When Ti₃TaGa₂C₂ in P3m1 is calculated with PBEsol, the bulk modulus is 166 GPa.
We ran PBEsol on Li₃H₃ICl₂Br₃ in Cm and found that its bulk modulus is 11 GPa.
When KAlSi in P6₃/mmc is calculated with PBEsol, the bulk modulus is 35 GPa.
When Sc4AuAg3 in P4/mmm is calculated with PET-OMat-S (machine-learned potential), the bulk modulus is 82 GPa.
We ran PBEsol on Zr2NiAu in P4mm and found that its bulk modulus is 139 GPa.
When Mo2AuC in R-3m is calculated with PBEsol, the bulk modulus is 236 GPa.
When Cd₂Sn₂AsSb₃ in C2 is calculated with PBEsol, the bulk modulus is 45 GPa.
When YZnPS in R3̄m is calculated with HSE06+D3(BJ), the bulk modulus is 54 GPa.
When CrRh in P4/mmm is calculated with MACE-MPA-0 (machine-learned potential), the bulk modulus is 185 GPa.
We ran PET-MAD-S 1.6 (machine-learned potential) on CdHg₄Te₅ in I4̄m2 and found that its bulk modulus is 38 GPa.
When Cd₄SSeTe₂ in Amm2 is calculated with PET-OMAD-S (machine-learned potential), the bulk modulus is 47 GPa.
When Zr₄InSiN₂ in P6̄m2 is calculated with PET-OMat-S (machine-learned potential), the bulk modulus is 136 GPa.
When PbPdPt2O6 in Cmmm is calculated with GAM, the bulk modulus is 146 GPa.
We ran PBEsol on CsKMg₂Sb₂ in P4mm and found that its bulk modulus is 19 GPa.
When Cd₅S₄Te in P3m1 is calculated with PBEsol, the bulk modulus is 55 GPa.
When ZrPd₂Ga in P6₃/mmc is calculated with PBEsol, the bulk modulus is 165 GPa.
We ran PBEsol on CdSbAs in P3m1 and found that its bulk modulus is 54 GPa.
We ran PBEsol on HgCdSSe in P6₃mc and found that its bulk modulus is 55 GPa.
We ran PET-OMat-S (machine-learned potential) on YHfAg₄ in Cmmm and found that its bulk modulus is 90 GPa.
We ran PBEsol on InGa₂Sb₃ in C222 and found that its bulk modulus is 48 GPa.
When Mg3CdPt4In4 in P-43m is calculated with PBEsol, the bulk modulus is 94 GPa.
We ran r2SCAN on Pt₆Cd₃Ag in Pm and found that its bulk modulus is 184 GPa.
When BeZnPb₂N₄ in I4̄ is calculated with PBEsol, the bulk modulus is 135 GPa.
We ran PBEsol on LaFeIrSi2 in I-4m2 and found that its bulk modulus is 145 GPa.